First-principles data

We ran r²SCAN on an O atom (bonded to 1 In and 2 Ga; 3.88 Å from the defect) at interstitial H (charge -1; as H on metal; nearest metals Zn at 1.6 Å, Zn at 1.8 Å, Zn at 2.9 Å, In at 3.3 Å and Ga at 3.5 Å) in amorphous In-Ga-Zn oxide (In:Ga:Zn = 1:2:1) (remark: not checked against measurements; a learned potential made the glass; usually not the lowest form at this charge; includes a lasting rearrangement of the glass; without the cell's charged background, about 0.2 eV higher per unit of positive charge; with the core hole its sign may differ) and found that its O 1s BE shift (initial state only) vs. mean O BE of the defect-free film is 0.18 eV and its initial-state chemical shift of the O 1s XPS binding energy from the same atom's defect-free value is 0.06 eV.
When a Cd_{N} center in titanium mononitride (Fm-3m, cubic) is calculated with RPBE on r2SCAN geometries (remark: not checked against measurements), the solution energy of Cd relative to bulk Cd and N2 is 9.42 eV.
When [CuI(H2O)3](aq) + I⁻(aq) ⇌ [CuI2(H2O)]⁻(aq) + 2 H2O is calculated with DLPNO-CCSD(T)/CBS//B3LYP-D4 plus ωB97M-V/SMD solvation with no outer waters (remark: the same calculation in ωB97M-V/SMD missed its lab check; the method's mean absolute error on like measurements is 9.5 log units), the log10 K_assoc at T = 25 °C is 9.9.
We ran r²SCAN on dititanium nitride (P42/mnm, tetragonal) (anti-rutile-type structure, in tension along [100], other stresses relaxed) and found that its transverse strain along [010] at 30% tensile strain is -6.9 %, its transverse strain along [010] at 32.5% tensile strain is -7.1 %, its transverse strain along [010] at 35% tensile strain is -7.4 % and its transverse strain along [010] at 37.5% tensile strain is -7.9 %.
We ran PBEsol on ZnO in the flat-layer P6_3/mmc-type hexagonal structure (planarity imposed), cation sites 8.33% occupied by Sc and 4.17% vacant for charge neutrality (fully relaxed Zn42Sc4O48 supercell, one special quasi-random structure) (remark: not checked against measurements) and found that its total energy relative to the wurtzite structure is 65.5 meV per formula unit.
We ran r2SCAN-D4/SMD//B3LYP-D4 on the aqueous-phase reaction of H3PO4, aided by H3O⁺, with the silicon nitride model compound Si(NH2)2F-N(SiH3)2 to break the Si–N bond (explicit solvation by 3 extra waters, 1 molar etchant in preassociated form, associative channel) (remark: this method missed its lab check; the change with temperature is unreliable; probably overstates the barrier, as another protonated group would leave first; ωB97M-V's Si-N barriers are far below those from measured etch rates) and found that its log10 of the Eyring rate constant per bond (s⁻¹) at 80 °C and 1 M preassociated etchant is 9.8 and its log10 of the Eyring rate constant per bond (s⁻¹) at 160 °C and 1 M preassociated etchant is 9.5.
We ran r2SCAN+rVV10 on the H-capped Ge(100)-(2×1) dimer surface, one H per dimer atom, after F substitution of 3.1 H per square nanometre (1.28 nm² surface cell) (remark: from a provisional projection) and found that its mean F-Ge ICOHP for added F bonded to 1 Ge is -6.80 eV and its avg. F-Ge bond order from ICOBI, added F on 1 Ge is 0.67.
We ran rev-vdW-DF2 on an ordered monolayer of the amine C18H39N (R-NH2 → RNH2*, R = octadecyl) on clean (100) facet of ZrN (3.18 × 10¹⁴ molecules/cm², 1 per cell) (remark: this kind of calculation missed its lab check; such changes were mostly too negative; its size may be too small, as electrons can leak through the layer) and found that its change in work function after coating (Δφ) is -1.08 eV.